DFT-r2SCAN run on titanium monoaluminide (P4/mmm), one O atom captured by the Al monovacancy, O next to 1 Al and 4 Ti, one Ti atom moved from its own site to a site of Al (remark: run without spin, though r2SCAN would give the crystal moments; rough, from a coarse k-mesh) finished: relaxation volume = 0.1 Å^3
DFT-r2SCAN run on O interstitial in amorphous In-Ga-Zn-O (In:Ga:Zn = 5:1:3), at a site where it rests at charge 0 as a peroxide ion, with O bonded to Zn at 2.03 Å, In at 2.18 Å, In at 2.65 Å, and O bonded to In at 2.10 Å, In at 2.16 Å, Fermi level at the conduction band minimum, against ½O2 (remark: a learned potential made the glass; not checked against measurements, and a related check on crystals missed; a single hole may be bound too weakly; one site in one model) finished: E_form, charge state -1 = 0.43 eV
RPBE on r2SCAN+rVV10 geometries run on Zn adatom on a free-standing 1H-WS₂ monolayer with two neighbouring V_S2 column vacancies, top and bottom S missing in each (remark: not checked against measurements) finished: permeation barrier across the sheet, referenced to the landing site = 2.28 eV
RPBE on rescaled r2SCAN geometries run on ruthenium monoaluminide (Pm3̄m), isolated 0.75 nm thick (100) slab, 5 atomic layers, both faces Al-terminated, with 5.6 Cl atoms/nm² adsorbed in an ordered layer on the top face, 300 K, current along [011] (remark: not checked against measurements) finished: conductance per unit width in the ballistic limit (Fermi energy shifted by -0.2 eV) = 8.15 G₀/nm, conductance per unit width in the ballistic limit (Fermi energy shifted by -0.1 eV) = 7.25 G₀/nm, conductance per unit width in the ballistic limit (Fermi energy shifted by +0.1 eV) = 4.94 G₀/nm, conductance per unit width in the ballistic limit (Fermi energy shifted by +0.2 eV) = 5.08 G₀/nm
CCSD(T)//ωB97X-D3(BJ) run on the gas-phase dissociative electron attachment e⁻ + TiCl2I → TiCl2 + I⁻ (remark: not checked against measurements) finished: thermodynamic threshold energy at 0 K = 0.11 eV
harmonic transition-state theory on optB88-vdW//rev-vdW-DF2 run on O₂* dissociation to 2 O* on Si-terminated tetragonal MoSi₂(112) in the presence of preadsorbed oxygen (7.3 atoms/nm²), 1.24 nm² cell (remark: the same calculation in rev-vdW-DF2 missed its lab check on clean surfaces' barriers; the layer has a lower arrangement that the search missed; the surface itself rearranges; counts from the reactant's rearranged layer; the top may be too high, as its layer is in a higher form than the reactant's; may include a further rebuilding of the surface; any barrier to entering the layer is left out) finished: base-10 logarithm of the reaction probability per incident gas molecule at 300 °C, if not blocked by the layer = 0.0
ωB97X-D3(BJ) run on gaseous AlMe(NMe2)⁻, singlet, anion of: (dimethylamido)(methyl)aluminium finished: Hirshfeld charge on Al = -0.18 e, methyl ligand charge (Hirshfeld) = -0.38 e, NMe₂ fragment Hirshfeld charge = -0.44 e
LAK on r2SCAN geometries run on amorphous In-Ga-Zn oxide (In:Ga:Zn = 1:3:6), O atom (neighbours Ga at 1.82 Å (which has 3 O), Ga at 1.85 Å (4 O), In at 2.28 Å (5 O); 3.26 Å from the defect) at an O vacancy (charge +1; the missing O was bonded to 1 Ga and 3 Zn; nearest metals Ga at 1.8 Å, Zn at 1.9 Å, Zn at 2.3 Å, Zn at 2.7 Å and Zn at 3.0 Å) (remark: a learned potential made the glass; this form is never the stable one in HSE06) finished: local s spin magnetization inside the PAW sphere = 0.003 electrons, spin-up minus spin-down p occupancy of the atom's PAW sphere = 0.042 electrons
r2SCAN+rVV10 run on wurtzite-structure ZnO with 25% of its cation sites occupied by Cd, (0001) film at -2% biaxial strain, one quasi-random Zn36Cd12O48 cell, single domain (remark: not checked against measurements) finished: elastic stiffness constant C11 = 186 GPa, elastic stiffness constant C12 = 129 GPa, elastic stiffness constant C13 = 122 GPa, elastic stiffness constant C33 = 224 GPa, elastic stiffness constant C44 = 25 GPa
HSE06 on r2SCAN geometries run on InGaZnO₄ (amorphous, low density, 5.24 g/cm³), Ga atom (neighbours O at 1.75, 1.80 and 1.80 Å; nearest metal Zn at 2.78 Å; 2.29 Å from the defect) at an O vacancy (charge +2; the missing O was bonded to 2 Ga and 1 Zn; nearest metals Ga at 2.3 Å, Ga at 2.8 Å, Zn at 3.4 Å and In at 4.0 Å) (remark: such values missed their lab check; a learned potential made the glass) finished: ⁷¹Ga quadrupole coupling C_Q (eQV_zz/h) = 62.4 MHz, quadrupolar asymmetry parameter ηQ = 0.20
HSE06 ΔSCF on r2SCAN geometries run on α-aluminum(III) oxide (R3̄c), (Ga_Al + Hᵢ) complex, charge -1, atom: Al with 1 H at 1.75 Å and 6 O at 1.87 to 2.09 Å, 1.8 Å from the defect (remark: such values missed their lab check, which had only other elements) finished: Al 2p core-level shift (CLS) referenced to the ideal bulk crystal = -0.30 eV
RPBE//rev-vdW-DF2 run on H₂ adsorbed on F-precovered Mo(110) with 7.1 F atoms per nm², 1.12 nm² cell (remark: the same calculation in rev-vdW-DF2 missed its lab check on clean surfaces; the layer rearranges into a higher form than its reference, and a lower one may exist) finished: Ead (negative = bound) = 0.15 eV
ωB97M-V//ωB97X-D3(BJ) run on gas-phase dissociative ionization e⁻ + MnCp(NH2) → MnCp + NH2⁺ + 2 e⁻ (remark: not checked against measurements) finished: thermodynamic threshold energy at 0 K = 14.50 eV
r2SCAN+rVV10 run on chlorine-terminated germanium (100)-(2×1) with one chlorine atom at each end of every dimer, band of the Ge-Cl stretch of Cl bonded to Ge (mixed with the motion of the slab's own bonds; 8 modes per cell), 1.3 nm² cell finished: harmonic frequency ω of the band's lowest-frequency mode = 399 cm^-1, harmonic vibrational frequency of the band's highest mode = 437 cm^-1, harmonic IR band position for out-of-plane polarization = 437 cm^-1, harmonic wavenumber for an electric field parallel to the surface = 408 cm^-1
rev-vdW-DF2 run on CH₃OH on Cp-precovered Ru(0001) (1.9 Cp/nm²), 1.59 nm² cell finished: q_ads (Bader) = -0.02 e, adsorption-induced work function shift Δφ = -0.24 eV, largest harmonic frequency of the adsorbed species = 3428 cm^-1
HSE06 on r2SCAN geometries run on Ga-Zn-O in the amorphous phase (Ga:Zn at. ratio 1:1), O atom (bonded to 1 Ga and 2 Zn; 3.14 Å from the defect) at an O vacancy holding two H (charge 0; as two H on metals; the missing O was bonded to 2 Ga and 2 Zn; nearest metals Ga at 1.9 Å, Zn at 2.3 Å, Zn at 2.7 Å, Zn at 3.0 Å and Ga at 3.0 Å) (remark: such values missed their lab check; a learned potential made the glass) finished: ¹⁷O quadrupolar coupling constant C_Q = 4.13 MHz